Task: estimate the collision-limit rate theory on CCSD(T)//ωB97X-D3(BJ) result for the gas-phase ligand-exchange reaction WH3(O)F + BH3 → WH4(O) + BH2F (remark: not checked against measurements; no saddle was found, and the real rate may be far lower).
Answer: upper limit to log₁₀ k at 100 °C (high-pressure limit, k in cm³ molecule⁻¹ s⁻¹) -15.3, upper limit to log₁₀ k at 200 °C (high-pressure limit, k in cm³ molecule⁻¹ s⁻¹) -13.8, upper limit to log₁₀ k at 300 °C (high-pressure limit, k in cm³ molecule⁻¹ s⁻¹) -12.9 and upper limit to log₁₀ k at 400 °C (high-pressure limit, k in cm³ molecule⁻¹ s⁻¹) -12.2

Q: What does collision-limit rate theory on PW6B95-D3(BJ)//ωB97X-D3(BJ) give for the gas-phase ligand-exchange reaction TaH2Br3 + BH3 → TaH3Br2 + BH2Br (remark: not checked against measurements; no saddle was found, and the real rate may be far lower; the pair may be trapped as a complex)?
A: The upper limit to log₁₀ k at 100 °C (high-pressure limit, k in cm³ molecule⁻¹ s⁻¹) is -17.8, the upper limit to log₁₀ k at 200 °C (high-pressure limit, k in cm³ molecule⁻¹ s⁻¹) is -15.6, the upper limit to log₁₀ k at 300 °C (high-pressure limit, k in cm³ molecule⁻¹ s⁻¹) is -14.2 and the upper limit to log₁₀ k at 400 °C (high-pressure limit, k in cm³ molecule⁻¹ s⁻¹) is -13.2.

Task: estimate the collision theory for hard spheres 5 Å across result for the gas-phase oxidative addition RhCp(CO) + PH3 → RhH(PH2)Cp(CO) (remark: not checked against measurements; no saddle was found, and the real rate may be far lower; may be far slower at low pressure).
Answer: upper limit to log₁₀ k at 100 °C (high-pressure limit, k in cm³ molecule⁻¹ s⁻¹) -9.4, upper limit to log₁₀ k at 200 °C (high-pressure limit, k in cm³ molecule⁻¹ s⁻¹) -9.3, upper limit to log₁₀ k at 300 °C (high-pressure limit, k in cm³ molecule⁻¹ s⁻¹) -9.3 and upper limit to log₁₀ k at 400 °C (high-pressure limit, k in cm³ molecule⁻¹ s⁻¹) -9.3

Q: What does collision-limit rate theory on r²SCAN-D4//ωB97X-D3(BJ) give for the gas-phase protolysis SnCl2 + (CH3)2NNH2 → Sn(CH3N(CH3)NH)Cl + HCl (remark: the same calculation in ωB97M-V missed its lab check on rates; no saddle was found, and the real rate may be far lower)?
A: The upper limit to log₁₀ k at 100 °C (high-pressure limit, k in cm³ molecule⁻¹ s⁻¹) is -20.7, the upper limit to log₁₀ k at 200 °C (high-pressure limit, k in cm³ molecule⁻¹ s⁻¹) is -18.7, the upper limit to log₁₀ k at 300 °C (high-pressure limit, k in cm³ molecule⁻¹ s⁻¹) is -17.4 and the upper limit to log₁₀ k at 400 °C (high-pressure limit, k in cm³ molecule⁻¹ s⁻¹) is -16.4.